Simulation summary

rev-vdW-DF2 run on solid Hf(C8H13O3)4 (C8H13O3 has SMILES CC([O-])=CC(=O)OC(C)(C)C), molecular crystal, space group I41/a, 2 formula units per primitive cell, hypothetical packing copied from the Zr analogue (remark: this method missed its lab check on differences between like compounds; probably too high, as the crystal has no thermal expansion or disorder; a very soft mode may overstate the entropy and pressure) finished: subl. entropy (298 K, 1 bar) = 323 J/(mol K)
rev-vdW-DF2 run on GeF4 in solid form, molecular crystal, space group I-43m, 1 formula unit per primitive cell (remark: this method missed its lab check on differences between like compounds; probably too high, as the crystal has no thermal expansion or disorder) finished: subl. entropy (298 K, 1 bar) = 147 J/(mol K)
rev-vdW-DF2 run on Co(SiF3)(CO)4 in solid form, molecular crystal, space group Cmce, 4 formula units per primitive cell (remark: this method missed its lab check on differences between like compounds; probably too high, as the crystal has no thermal expansion or disorder) finished: subl. entropy (298 K, 1 bar) = 193 J/(mol K)
rev-vdW-DF2 run on the sublimation Ga3(NMe2)3H6(s) → Ga3(NMe2)3H6(g), molecular crystal, space group P21/c, 4 formula units per primitive cell (remark: this method missed its lab check on differences between like compounds; probably too high, as the crystal has no thermal expansion or disorder) finished: subl. entropy (298 K, 1 bar) = 185 J/(mol K)
rev-vdW-DF2 run on solid-to-gas conversion of 1/2 Mo2O2Cl8 into MoCl4O, molecular crystal, space group P-1, 1 formula unit per primitive cell (remark: this method missed its lab check on differences between like compounds; probably too high, as the crystal has no thermal expansion or disorder) finished: subl. entropy (298 K, 1 bar) = 186 J/(mol K)
rev-vdW-DF2 run on sublimation 1/2 Zn2(C8H18NO)2(Et)2(s) → ZnC10H23NO(g) (C8H18NO has SMILES CC(CC(C)(C)[O-])N(C)C), molecular crystal, space group P-1, 1 formula unit per primitive cell (remark: this method missed its lab check on differences between like compounds; probably too high, as the crystal has no thermal expansion or disorder) finished: subl. entropy (298 K, 1 bar) = 241 J/(mol K)
rev-vdW-DF2 run on Re(C5H5)(CO)3 in solid form, molecular crystal, space group P21/c, 4 formula units per primitive cell, hypothetical packing copied from the Mn analogue (remark: this method missed its lab check on differences between like compounds; probably too high, as the crystal has no thermal expansion or disorder; a very soft mode may overstate the entropy and pressure) finished: subl. entropy (298 K, 1 bar) = 195 J/(mol K)
rev-vdW-DF2 run on the sublimation 1/2 Ti2(C6H15NSi)2(NMe2)4(s) → TiC10H27N3Si(g) (C6H15NSi has SMILES CC(C)(C)[Si](C)(C)[N-2]), molecular crystal, space group P21/c, 2 formula units per primitive cell (remark: this method missed its lab check on differences between like compounds; probably too high, as the crystal has no thermal expansion or disorder) finished: subl. entropy (298 K, 1 bar) = 265 J/(mol K)